Calculated properties

Q: What does ωB97M-V//r2SCAN+rVV10 give for AlCl3 on an initially clean, non-crystalline HfO2 surface (0.84 intact molecules per nm²) (remark: not checked against measurements; one small patch, and a learned potential made the glass)?
A: The adsorption energy referenced to half a gas-phase Al<sub>2</sub>Cl<sub>6</sub> molecule is -3.10 eV.

Q: What does rev-vdW-DF2 give for Mo(110) with adsorbed AlCl3 and no other surface species or termination layer (0.89 intact molecules per nm²) (remark: the same calculation in r2SCAN+rVV10 missed its lab check; at best metastable, as a reacted form is lower in r2SCAN+rVV10)?
A: The adsorption energy referenced to half a gas-phase Al<sub>2</sub>Cl<sub>6</sub> molecule is -1.91 eV.

Q: What does rev-vdW-DF2 give for atomic H on the stepped Ru(10-15) surface (1.0 H atoms/nm², most stable site) (remark: this method missed its lab check on pure metals)?
A: The adsorption energy of H relative to ½ H<sub>2</sub>(g) (negative = exothermic) is -0.66 eV.

Q: What does RPBE on rescaled rev-vdW-DF2 geometries give for the Si adatom on the mixed Al/Ir-terminated IrAl(110) surface (Si at 2.0 at./nm², strongest binding site) (remark: the same calculation in rev-vdW-DF2 missed its lab check on pure metals)?
A: The adsorption energy (Si taken from solid Si, negative if exothermic) is -0.41 eV.

Task: estimate the r2SCAN+rVV10 result for the reaction GaCl(g) → GaCl* (adsorption of a growth species) on clean GaAs(001) with the c(4×4)β reconstruction (surface cell area 1.28 nm²) (remark: not checked against measurements; includes a rearrangement of the surface).
Answer: adsorption energy E<sub>ads</sub> (negative if bound) -1.21 eV

Task: estimate the rev-vdW-DF2//r2SCAN+rVV10 result for AlCl3 on clean tetragonal SrTiO3(001) with an outermost SrO layer (0.83 intact molecules per nm²) (remark: not checked against measurements; the real surface's reconstruction is left out).
Answer: adsorption energy referenced to half a gas-phase Al<sub>2</sub>Cl<sub>6</sub> molecule -3.47 eV

Q: What does ωB97M-V//r2SCAN+rVV10 give for AlMe3 adsorbed on Ge(100)-(2×1), with one SH and one H on each dimer, and every SH on the same side of the row (coverage 0.78 × 10¹⁴ cm⁻², molecular state) (remark: not checked against measurements; at best metastable, as a reacted form is lower in r2SCAN+rVV10)?
A: The ΔE<sub>ads</sub> relative to ½ Al2(CH3)6(g) is -0.29 eV.

Q: What does r2SCAN+rVV10 on rescaled rev-vdW-DF2 geometries give for atomic H on the Si-terminated Mo3Si(110) surface (1.5 H atoms/nm², most stable site) (remark: the same calculation in rev-vdW-DF2 missed its lab check on pure metals)?
A: The adsorption energy of H relative to ½ H<sub>2</sub>(g) (negative = exothermic) is -0.08 eV.

Q: What does RPBE-D3(0) on r2SCAN+rVV10 geometries give for a single HF molecule on a pristine freestanding hexagonal SiO<sub>2</sub> bilayer (remark: r2SCAN+rVV10 missed its lab check on the few such cases measured)?
A: The physisorption energy (negative if bound) is -0.173 eV and the intrapore well energy relative to the isolated guest is -0.20 eV.

Task: estimate the BEEF-vdW on rescaled rev-vdW-DF2 geometries result for atomic P on the Al/Sc-terminated Al3Sc(111) surface (1.1 P atoms/nm², most stable site) (remark: the same calculation in rev-vdW-DF2 missed its lab check on pure metals).
Answer: energy of adsorption per phosphorus atom from PH<sub>3</sub> gas with 3/2 H<sub>2</sub> gas given off (negative for an exothermic process) -1.30 eV

Q: What does HSE06-D3(BJ)//r2SCAN+rVV10 give for the reaction InCH3(g) → InCH3* (adsorption of a growth species) on clean (11-20) surface of AlN (1.07 nm² surface cell) (remark: not checked against measurements)?
A: The adsorption energy (negative if bound) is -2.50 eV.

Q: What does rev-vdW-DF2//r2SCAN+rVV10 give for AlCl3 adsorbed on bare α-MoO3(010) (coverage 0.77 per nm², intact) (remark: not checked against measurements)?
A: The adsorption energy referenced to half a gas-phase Al<sub>2</sub>Cl<sub>6</sub> molecule is -0.26 eV.

Task: estimate the r2SCAN+rVV10 result for AlMe2Cl adsorbed on bare wurtzite ZnO(10-10) (coverage 0.75 × 10¹⁴ cm⁻², molecular state) (remark: not checked against measurements; at best metastable, as a reacted form is lower in r2SCAN+rVV10).
Answer: E<sub>ads</sub> (vs. ½ [AlMe2Cl]2) -2.15 eV

Q: What does rev-vdW-DF2//r2SCAN+rVV10 give for AlCl3 adsorbed on GaN(0001), with H on three in four of the top Ga atoms (coverage 0.95 × 10¹⁴ cm⁻², molecular state) (remark: not checked against measurements; partly dissociated, with a bond stretched by over 18%; the slab has an unscreened polarization field; a bond of the surface opens)?
A: The adsorption energy referenced to half a gas-phase Al<sub>2</sub>Cl<sub>6</sub> molecule is -1.37 eV.

Task: estimate the HSE06-D3(BJ) on r2SCAN+rVV10 geometries result for a free-standing porous h-BN monolayer (one six-atom ring missing, 6 edge atoms capped with one H each) interacting with a single H<sub>2</sub>S molecule (remark: r2SCAN+rVV10 missed its lab check on the few such cases measured).
Answer: physisorption energy (negative if bound) -0.214 eV

Task: estimate the HSE06-D3(BJ) on r2SCAN+rVV10 geometries result for a single CO molecule on a suspended graphene membrane with a nanopore left by one missing six-membered ring and 6 nitrogen atoms replacing the rim carbons (remark: r2SCAN+rVV10 missed its lab check on the few such cases measured).
Answer: physisorption energy (negative if bound) -0.204 eV

Q: What does r2SCAN+rVV10 on rescaled rev-vdW-DF2 geometries give for atomic F on the Pt(111) surface (2.1 F atoms/nm², most stable site) (remark: the same calculation in rev-vdW-DF2 missed its lab check on pure metals)?
A: The adsorption energy (F taken from gaseous HF minus ½ H2, negative if exothermic) is 0.63 eV.

Q: What does rev-vdW-DF2//r2SCAN+rVV10 give for AlMe3 adsorbed on a free monolayer of MoSe2 (coverage 0.66 × 10¹⁴ cm⁻², molecular state) (remark: not checked against measurements)?
A: The ΔE<sub>ads</sub> relative to ½ Al2(CH3)6(g) is -0.06 eV.

Task: estimate the r2SCAN+rVV10 result for the reaction GaCl(g) → GaCl* (adsorption of a growth species) on clean Si(001)-(2×1) surface (surface cell area 2.36 nm²) (remark: not checked against measurements).
Answer: adsorption energy E<sub>ads</sub> (negative if bound) -1.74 eV

Q: What does BEEF-vdW on rescaled rev-vdW-DF2 geometries give for atomic H on the Al-terminated γ-TiAl(110) surface (indices of the four-atom cell, 1.5 H atoms/nm², most stable site) (remark: the same calculation in rev-vdW-DF2 missed its lab check on pure metals)?
A: The adsorption energy of H relative to ½ H<sub>2</sub>(g) (negative = exothermic) is -0.39 eV.

Task: estimate the HSE06-D3//r2SCAN+rVV10 result for AlMe2Cl adsorbed on bare Si0.5Ge0.5(100), with buckled dimers (p(2×2)) (coverage 0.82 × 10¹⁴ cm⁻², molecular state) (remark: the same calculation in r2SCAN+rVV10 missed its lab check; one random arrangement of the alloy; at best metastable, as a reacted form is lower in r2SCAN+rVV10).
Answer: E<sub>ads</sub> (vs. ½ [AlMe2Cl]2) -1.25 eV

Task: estimate the vdW-DF2 result for AlCl3 on H-precovered Co(0001) at one monolayer, H in fcc hollows (1.19 intact molecules per nm²) (remark: not checked against measurements).
Answer: adsorption energy referenced to half a gas-phase Al<sub>2</sub>Cl<sub>6</sub> molecule 0.06 eV

Q: What does HSE06-D3(BJ) on r2SCAN+rVV10 geometries give for one H2 molecule on free-standing monolayer 1H-MoS2 with two S vacancies, one in each face and as close as they can be (remark: r2SCAN+rVV10 missed its lab check on the few such cases measured; the molecule can also react with the sheet)?
A: The physisorption energy (negative if bound) is -0.107 eV.

Q: What does RPBE on rescaled rev-vdW-DF2 geometries give for the Cl adatom on the mixed Ni/Si-terminated NiSi(010) surface (axes b < a < c, 1.7 Cl atoms/nm², most stable site) (remark: the same calculation in rev-vdW-DF2 missed its lab check on pure metals)?
A: The adsorption energy (Cl taken from gaseous HCl minus ½ H2, negative if exothermic) is -0.99 eV.

Q: What does rev-vdW-DF2//r2SCAN+rVV10 give for AlCl3 adsorbate on β-phase Si3N4(0001) with 6.0 F and 6.0 NH per nm² (0.67 intact molecules per nm²) (remark: not checked against measurements)?
A: The adsorption energy referenced to half a gas-phase Al<sub>2</sub>Cl<sub>6</sub> molecule is -0.26 eV.

Q: What does vdW-DF2 give for AlMe3 adsorbed on bare Ti(0001) (coverage 0.84 per nm², intact) (remark: the same calculation in r2SCAN+rVV10 missed its lab check; at best metastable, as a reacted form is lower in r2SCAN+rVV10)?
A: The ΔE<sub>ads</sub> relative to ½ Al2(CH3)6(g) is -0.78 eV.

Q: What does HSE06-D3//r2SCAN+rVV10 give for AlMe2Cl adsorbed on amorphous Si2N2O with 1.7 NH2, 3.4 OH and 3.4 NH per nm² (coverage 0.85 per nm², intact) (remark: not checked against measurements; one small patch, and a learned potential made the glass; the surface is metastable, as it has a lower form)?
A: The E<sub>ads</sub> (vs. ½ [AlMe2Cl]2) is -0.99 eV.

Task: estimate the r2SCAN+rVV10 result for AlMe2Cl adsorbed on amorphous Al2O3 with 7.2 F per nm² (coverage 0.90 × 10¹⁴ cm⁻², molecular state) (remark: not checked against measurements; one small patch, and a learned potential made the glass; the surface is metastable, as it has a lower form; a bond of the surface opens).
Answer: E<sub>ads</sub> (vs. ½ [AlMe2Cl]2) -1.25 eV

Q: What does RPBE-D3(0) on r2SCAN+rVV10 geometries give for one Ar atom on free-standing graphene with a 21.8° tilt boundary of pentagons and heptagons (remark: r2SCAN+rVV10 missed its lab check on the few such cases measured)?
A: The physisorption energy (negative if bound) is -0.082 eV.

Task: estimate the rev-vdW-DF2//r2SCAN+rVV10 result for AlMe2Cl adsorbed on fluorinated β-Ga2O3(010), with 2.9 terminal F and 8.7 bridging F per nm² (coverage 0.73 × 10¹⁴ cm⁻², molecular state) (remark: not checked against measurements; the surface is metastable, as it has a lower form; at best metastable, as a reacted form is lower in r2SCAN+rVV10).
Answer: E<sub>ads</sub> (vs. ½ [AlMe2Cl]2) -1.39 eV

Task: estimate the r2SCAN+rVV10 on rescaled rev-vdW-DF2 geometries result for atomic H on the Rh(100) surface (1.7 H atoms/nm², most stable site) (remark: the same calculation in rev-vdW-DF2 missed its lab check on pure metals).
Answer: adsorption energy of H relative to ½ H<sub>2</sub>(g) (negative = exothermic) -0.64 eV

Task: estimate the HSE06-D3//r2SCAN+rVV10 result for AlMe2Cl on the clean, unpassivated InAs(110) surface (coverage 0.64 × 10¹⁴ cm⁻², molecular state) (remark: the same calculation in r2SCAN+rVV10 missed its lab check).
Answer: E<sub>ads</sub> (vs. ½ [AlMe2Cl]2) -1.12 eV